Simulation summary

Formula & Symmetry & Case & Functional & Result \\
\hline
PbBiO2F & P21/m & (100) surface, 12.3 Å film & hybrid DFT (HSE06) & mean NN distance 2.245 Å; vertical distance between the film's topmost and bottommost nuclei 10.61 Å; shortest interatomic distance 2.186 Å \\
In$_7$AlPSb$_7$ & Pm & - & PET-OMat-S (machine-learned potential) & E$_f$ 0.02 eV per atom \\